Calculated properties

Crystal	Symmetry	System	Theory	Remark	Result
MgAs2O6	No. 162	-1.6% uniaxial strain along [11-20]	DFT-r2SCAN	-	volume 9.9 Å³/atom
CoPt3Al4 intermetallic	No. 146	-	PET-OMat-S (machine-learned potential)	-	bulk modulus 175 GPa
Na2HgSiS4	No. 121	-	DFT-PBEsol	-	lowest optical phonon at the zone centre (negative if imaginary) 44.75 cm⁻¹
Sr2Ca2Mg2Sb3As	No. 8	-	DFT-r2SCAN	-	formation energy -1.16 eV/atom
SnVS4 (tin vanadium sulfide)	No. 10	-	HISS	-	largest spin moment on one atom 1.758 μB
Na2Bi2O2SSe	No. 99	-0.75% uniaxial strain along [001]	BLYP	-	energy relative to the unstrained cell 0.314 meV/atom; uniaxial stress, positive in tension -0.520 GPa
GaAl3P2Bi2	R3m	-	DFT (LDA)	without LO-TO splitting	highest zone-center phonon frequency 426 cm-1
Tl2O6BrCl	No. 160	-	BEEF-vdW	-	mean electron effective mass 0.91 m_e
DyYV2O8 (dysprosium yttrium vanadium oxide)	No. 119	-	HISS	doubtful: it includes the strain energy of another functional's geometry	energy of mixing from YVO4 and DyVO4 in the I41/amd structure -0.557 meV/atom
CaYIr3Rh intermetallic	No. 160	-	PET-OMAD-S (machine-learned potential)	-	formation energy -0.60 eV/atom
cubic copper(I) nitride	-	+2.25% biaxial strain in the (001) plane, other dimensions held	PBEsol+U	-	energy relative to the unstrained cell 12.17 meV/atom; mean in-plane stress, positive in tension 6.311 GPa
LaRhPdAu	Pmmm	-	DFT-PBEsol	-	volume 18.2 Å³/atom
SrFe2O6 (strontium iron oxide)	No. 162	-	PBEsol+U	not the ground state	largest spin moment on one atom 2.687 μB
Ti4W	I4/m	-	DFT-r2SCAN	without LO-TO splitting	highest zone-center phonon frequency 266 cm-1
HfZr2N2 (hafnium zirconium nitride)	No. 71	-	DFT-PBEsol	without LO-TO splitting	highest zone-center phonon frequency 546 cm-1
CuAgGe4P6	No. 8	-	DFT-r2SCAN	-	volume 20.0 Å³/atom